Simulation summary

r2SCAN ΔSCF on r2SCAN+rVV10 geometries gives a Ta atom (in Cl4Ta; bonded to 4 Cl, and to O and F of the surface) of reacted TaCl5 (split into Cl4Ta (on F, O and Zn) and Cl (on Zn)) on fluorinated wurtzite ZnO(10-10) with 11.9 F per nm² (coverage 0.75 per nm²) (remark: not checked against measurements; the surface is metastable, as it has a lower form; other products may be lower; functionals disagree widely; less sure for a transition metal in a compound) an initial-state part of the Ta 4f7/2 shift (relative to Ta bonded to 5 Cl in gaseous TaCl5) of 1.28 eV.